| crystal | system | functional | remark | work function [eV] |
|---|---|---|---|---|
| Re1 Se1 Te1 | atomically thin sheet | DFT (PBEsol) | doubtful | 3.50 |
| S1 Te1 Ti1 | atomically thin sheet, in-plane εxx = εyy = +1% | RPBE | doubtful | 4.94 |
| S2 V1 | atomically thin sheet, +3% in-plane uniaxial strain perpendicular to the shortest lattice vector | RPBE | - | 5.81 |
| TiSSe | sheet | rSCAN | doubtful | 5.53 |